DFT results

Formula & Symmetry & Case & Functional & Remark & Result \\
\hline
gallium monophosphide & - & La$_{Ga}$ center, with 1 × 10²⁰ cm⁻³ of charge-neutral defects & PBEsol (partly with r2SCAN force constants) + T-matrix and Boltzmann transport & the same calculation in r2SCAN missed its lab check; from a small supercell, whose images affect the defect strongly; rough, as an atom is too loosely held to be harmonic & lattice thermal conductivity at 200 K 32.7 W/(m K); lattice thermal conductivity at 400 K 21.3 W/(m K); lattice thermal conductivity at 600 K 16.2 W/(m K) \\
the reaction Al(N(CH3)2)F2* → AlF2* + N(CH3)2* on Al/Rh-terminated RhAl(110) & - & - & harmonic transition-state theory on RPBE//rev-vdW-DF2 & - & log10 of the forward rate constant in s⁻¹ (200 °C) 4.3; log10 of the forward rate constant in s⁻¹ (300 °C) 5.8; log10 of the forward rate constant in s⁻¹ (400 °C) 6.9; log10 of the backward rate constant in s⁻¹ (300 °C, per site at unit coverages) 9.2; log10 of the reaction probability per collision from the gas (300 °C) -2.1 \\
one Al atom on free-standing graphene with a Stone-Wales defect & - & - & rev-vdW-DF2 on r2SCAN+rVV10 geometries & not checked against measurements & barrier to pass through the sheet from where it lands 4.34 eV \\
cubic yttrium sesquioxide & Ia$\bar{3}$ & nearest-neighbor Vac$_{Y}$–Si$_{Y}$ pair, most stable configuration on the diffusion path & r2SCAN meta-GGA & a rival form or path lies close; not checked against measurements & lowest principal value of the elastic dipole (positive if it expands the crystal) (charge -2, Fermi level at the valence band top) -12.7 eV; middle principal value of the elastic dipole (positive if it expands the crystal) (charge -2, Fermi level at the valence band top) 1.7 eV; highest principal value of the elastic dipole (positive if it expands the crystal) (charge -2, Fermi level at the valence band top) 15.3 eV \\